{"compound": "BaAuInGe2", "space_group": "I4mm, No. 107", "method": "OFR2", "density of states within about 0.2 eV of the Fermi level [states/eV per atom]": 0.363}
{"compound": "BaLa2Se3", "space_group": "P-3m1, No. 164", "system": "under +1.2% shear between [11-20] and [0001]", "method": "TASK", "density of states within about 0.2 eV of the Fermi level [states/eV per atom]": 0.405}
{"compound": "VPd2Ni", "space_group": "P4/mmm, No. 123", "system": "at the lattice parameters of VPd2Au", "method": "DFT-PBEsol", "density of states within about 0.2 eV of the Fermi level [states/eV per atom]": 1.524, "mean Fermi velocity [10⁵ m/s]": 2.673, "largest spin moment on one atom [μB]": 0.076, "spin polarisation near the Fermi level [%]": -9.15}
{"compound": "W2NbSb", "space_group": "P42/mmc, No. 131", "system": "at the lattice parameters of Ta2NbSb", "method": "DFT-r2SCAN", "density of states within about 0.2 eV of the Fermi level [states/eV per atom]": 0.565}
{"compound": "CuAl4", "space_group": "R-3m", "method": "r²SCAN+SOC", "density of states within about 0.2 eV of the Fermi level [states/eV per atom]": 0.356}
{"compound": "YFe2P2", "space_group": "I4/mmm, No. 139", "system": "at the lattice parameters of YRu2P2", "method": "HSE12s", "density of states within about 0.2 eV of the Fermi level [states/eV per atom]": 0.237}
{"compound": "W2N", "space_group": "R-3m", "system": "at 8 GPa", "method": "PBEsol+SOC", "density of states within about 0.2 eV of the Fermi level [states/eV per atom]": 0.534, "mean Fermi velocity [10⁵ m/s]": 4.004}
{"compound": "ZrMoNi2Ge4", "space_group": "P4mm", "method": "DFT (LDA)", "density of states within about 0.2 eV of the Fermi level [states/eV per atom]": 0.715, "largest spin moment on one atom [μB]": 0.000}
{"compound": "CdNi2AuN", "space_group": "P4/mmm, No. 123", "method": "DFT (LDA)", "density of states within about 0.2 eV of the Fermi level [states/eV per atom]": 0.788}
{"compound": "Sc4PAsBi2", "space_group": "P2/m, No. 10", "system": "at 1 GPa", "method": "HSEsol+SOC", "density of states within about 0.2 eV of the Fermi level [states/eV per atom]": 0.191}
{"compound": "δ-AuSn", "system": "+1% [0001] uniaxial strain", "method": "HSE12", "density of states within about 0.2 eV of the Fermi level [states/eV per atom]": 0.311, "mean Fermi velocity [10⁵ m/s]": 11.93, "energy relative to the unstrained cell [meV/atom]": 0.813, "uniaxial stress, positive in tension [GPa]": 1.257}
{"compound": "Y2CdCu3", "space_group": "P4mm, No. 99", "method": "DFT (LDA)", "density of states within about 0.2 eV of the Fermi level [states/eV per atom]": 0.350}